Computed values

La₄O in Pm-3m, No. 221 | r2SCAN+rVV10 | bulk modulus (K) 47.5 GPa